Formula; Case; Functional; Remark; Thermodynamic charge-state transition energy (+1/0) measured from the valence band top of amorphous Hf0.5Zr0.5O2 [eV]
an O vacancy near the interface of amorphous Hf0.5Zr0.5O2 on amorphous SiO2; 0.3 Å into the amorphous Hf0.5Zr0.5O2 from interface 1; TASK; "one site in one model; a metastable level in HSE06; the same calculation in HSE06 missed its lab check"; 2.01